Q: What does PBE give for TlAlF4 (I4/mcm) ((110) in-plane biaxial strain of -0.75%) (remark: doubtful)?
A: The hole effective mass (harmonic mean over directions) is 1.299 m_e.

Task: estimate the optB88-vdW result for NbMo2 (I4/mmm).
Answer: calculated band gap Eg 0.00 eV